Simulation summary

* LaMgSn (P6₃/mmc, hexagonal): r2SCAN partial DOS of La 5d states at EF per eV and La atom 1.26, partial DOS of La 4f states at EF per eV and La atom 0.12, partial DOS of Sn 5s states at EF per eV and Sn atom 0.008, partial DOS of Sn 5p states at EF per eV and Sn atom 0.14